DFT results

1. O vacancy at the 180° domain wall on (100) in polar orthorhombic (Pca2₁) ZrO2, with the tetragonal pattern reversed and the polar layers in register, charge +2, defect at (0.25, 0.25, 0.25) of the non-polar parent's cell, 4-fold O site, one defect per 51 Å² of wall: PBEsol on r2SCAN+rVV10 geometries (remark: not checked against measurements; the wall slides freely from some places; uncorrected for its images' field, which can attract the wall) binding energy between defect and domain wall, Eb > 0 for attraction 0.311 eV
2. Mo(110) + 3.6 Br nm⁻² (terrace), etch step *MoBr3 + *Br → MoBr4(g) (the Mo is an adatom, and takes Br from the terrace), 1.12 nm² cell: RPBE//r2SCAN+rVV10 (remark: not checked against measurements; the initial surface has a lower form; the open-shell product is less sure) ΔEr for forming the separated products 3.51 eV
3. V_O with added S near the a-HfO2/a-InGaZnO4 interface, 0.8 Å into the amorphous InGaZnO4 from interface 1: HSE (remark: one site in one model; a metastable level; includes a wider rearrangement of the stack; this method missed its lab check) trap energy ET − EV for the +3/+2 transition, with respect to the a-InGaZnO4 valence band 1.48 eV
4. the reaction Al(CH3)2F* → Al(CH3)F* + CH3* on Al-terminated Al3Ti(110): RPBE//rev-vdW-DF2 (remark: this method puts whole depositions too far uphill) surface reaction energy ΔE, each adsorbate in its own cell -0.11 eV
5. gallium zinc oxide (amorphous, 2 Ga per 1 Zn), O atom (bonded to 1 Ga and 2 Zn; 3.07 Å from the defect) at an O vacancy holding one H (charge +1; as H on metal; the missing O was bonded to 2 Ga and 1 Zn; nearest metals Ga at 1.8 Å, Zn at 2.0 Å, Ga at 2.5 Å, Zn at 3.1 Å and Ga at 3.3 Å): r²SCAN (remark: not checked against measurements; a learned potential made the glass; without the cell's charged background, about 0.2 eV higher per unit of positive charge; with the core hole its sign may differ) initial-state O 1s core-level binding energy shift relative to the O average in the defect-free film -0.46 eV, initial-state oxygen 1s core-electron binding energy minus that of the same atom without the defect 0.05 eV
6. MoBr4 + AlCl3 → MoBr3Cl + AlBrCl2 (gas-phase ligand exchange): r2SCAN-D4//ωB97X-D3(BJ) (remark: not checked against measurements) ΔH_rxn at 298 K 8.5 kJ/mol
7. aluminum (Fm-3m), oxygen atoms inserted at random interstitial positions, 12.0 per 100 lattice sites: GGA-PBEsol density ρ 2.80 g/cc, relative volume difference from the pristine crystal with the same number of sites (uncertain by 0.5 percentage points or more) 5.6 %
8. SiGe (F-43m) with Sn replacing 3.7% of the Ge atoms (8.7×10²⁰ cm⁻³), ordered alloy, periodic array of neutral dopants, at the undoped r2SCAN lattice, no spin-orbit coupling: LAK on r2SCAN geometries (remark: not checked against measurements) number of free carriers per dopant atom in the host bands 0.00
9. a single Cu adatom on Cu(111) with a quarter monolayer of N: r2SCAN+rVV10 (remark: the added element's arrangement is assumed) distance to the closest N atom at the energetically most favorable site 1.86 angstrom, vertical adatom height in the most favourable adsorption site, referenced to the clean surface's outermost atom 0.73 angstrom, Bader charge at the lowest-energy site 0.67 e, size of the adatom's Hirshfeld spin moment at its lowest-energy binding site 0.00 μ_B
10. Si(111), with one H on each top Si atom, after adsorbing 1.7 HCl per nm², removal of one surface atom as SiH2(g), 1.15 nm² cell: HSE06//r2SCAN+rVV10 (remark: not checked against measurements; a rebuilt layer, which a real surface needn't reach; an upper bound) E_rem, lowest value among the sites found, any ligands sourced from the surface 4.30 eV
11. In-Ga-Zn oxide (amorphous, 2:1:1 metal atomic ratio), In atom (bonded to 6 O; 2.79 Å from the defect) at interstitial H (charge +1; as a hydroxyl; nearest metals In at 2.6 Å, In at 2.8 Å, Ga at 2.8 Å, In at 2.9 Å and Ga at 3.1 Å): HSE06 on r2SCAN geometries (remark: such values missed their lab check, which had only other elements; a learned potential made the glass) ¹¹⁵In NQCC (C_Q) 140 MHz
12. amorphous-phase InGaZnO4, Ga atom (bonded to 4 O; 2.39 Å from the defect) at interstitial H (charge -1; as a hydroxyl; nearest metals Ga at 2.4 Å, Zn at 2.6 Å, In at 2.8 Å, Ga at 3.1 Å and Zn at 3.3 Å): LAK on r2SCAN geometries (remark: such values missed their lab check; a learned potential made the glass; metals trap two of the electrons, and in HSE06 such forms are almost never as stable as charge +1; includes a lasting rearrangement of the glass) ⁷¹Ga quadrupole coupling C_Q (eQV_zz/h) -24.9 MHz
13. clean TiN(100), tricarbonyl(1,3-cyclohexadiene)ruthenium adsorbed on a full inhibitor layer of butanal (bound by butanal → C4H7O* + ½ H2; 5.6 per nm²), less one molecule per cell,, 1.78 nm² cell: transition-state theory on r2SCAN+rVV10 (remark: not checked against measurements; its electronic state is in doubt; with estimated vibrations) decadic logarithm of the molecular desorption rate constant in s⁻¹ at 150 °C 11.8
14. wurtzite gallium nitride (P63mc), point defect As_N, in its lowest form at each charge: r²SCAN (remark: not checked against measurements) (0/+) donor level above the valence band 0.12 eV, pressure coefficient of ε(+1/0) − EV 0 meV/GPa, d[EC − ε(+1/0)]/dP 36 meV/GPa; vs experiment: GaN (P63mc): defect level above the valence band 0.6 eV (for As, donor-like state, approximate value)
15. WF6 adsorbed on Ru(0001), with a quarter layer of O in hcp hollows (2×2), coverage 0.99 per nm², intact: rev-vdW-DF2 (remark: partly dissociated, with a bond stretched by over 18%; a bond of the surface opens) shortest bond from adsorbate W to surface O 1.80 angstrom
16. amorphous In-Ga-Zn oxide (In:Ga:Zn = 1:3:6), O atom (bonded to 4 Zn at 1.94 to 1.99 Å), defect-free, quenched sample 2: LAK on r2SCAN geometries (remark: such values missed their lab check; a learned potential made the glass) ¹⁷O NMR quadrupolar coupling parameter C_Q 1.34 MHz